Simulation summary

Sb2AsS2 (No. 12), Zn atom occupying a Sb lattice site (3-fold site), 1 in every 12 substituted by rVV10 => DOS near E_F (about ±0.4 eV) 0.242 states/eV per atom
V2MoTe6 (No. 12) by TASK => theoretical band gap 0.0 eV
CuIrS2 (C2/m), (100) surface, 17.5 Å film by DFT-LDA => theoretical band gap 0.4 eV
K2NaSbO4 (No. 82), neutral K monovacancy (site 2 of 2), 32-atom simulation cell, with respect to the elemental phases by MACE-MPA-0+D3(BJ) (machine-learned potential) => formation energy E_f 3.3 eV
B1 TaC, As atom occupying a Ta lattice site, 1 in every 27 substituted by DFT (PBEsol) => DOS near E_F (about ±0.4 eV) 0.290 states/eV per atom
Mg2La3Au3Sn (Amm2), Ag substituting for Mg, 1 in 8 by PET-MAD-S 1.6 (machine-learned potential) => substitutional energy 0.4 eV
BaGaAl (No. 129), (100) slab, t_film = 8.9 Å by SCAN+rVV10 (remark: doubtful: it includes the strain energy of another functional's geometry) => surface energy 0.9 J/m²
La5PtZn4 (P4/mmm), (110) surface, 7.8 Å film by r2SCAN meta-GGA => E_vac − E_F 3.0 eV
Pt4CuGa (No. 12), (100) slab, t_film = 22.0 Å by optPBE-vdW => E_vac − E_F 5.8 eV
Ti2Nb3Ru5, film, in (100) orientation,, ≈13-Å-thick layer, film plane {211} in the underlying cubic frame, outermost Ru exchanged for Ni by DFT (PBEsol) => E_vac − E_F 4.0 eV
Mn3PtNi4 (No. 12) by r2SCAN meta-GGA => DOS near E_F (about ±0.4 eV) 0.541 states/eV per atom, spin polarization near the Fermi level -37.48 %, maximum atom-resolved spin moment 3.813 μ_B
Ag3PSe4 (Pmn21), Bi substituting for Ag (site 2 of 2), 1 in 12 by mBEEF => theoretical largest spacing between adjacent energy levels near the Fermi level 1.050 eV, theoretical highest occupied to lowest unoccupied eigenvalue gap 1.050 eV